Computed values

HSE06 predicts that Bi3Pt4SbAs4 in R3 (remark: doubtful: it includes the strain energy of another functional's geometry) has an energy of mixing ΔE_mix (reference states: PtSbAs and PtBiAs, both in space group P213) of 5.657 meV/atom.